First-principles data

## Ru(EtCp)2 adsorbed on Ru(0001) precovered with 7.5 O per nm², 1.59 nm² cell
rev-vdW-DF2 results
nearest surface Ru distance from adsorbate C: 2.35 angstrom
length of the longest C-C bond within the adsorbed species: 1.53 angstrom
maximum Ru-C bond length within the adsorbate: 2.23 angstrom
C–H bond length in the adsorbate: 1.14 angstrom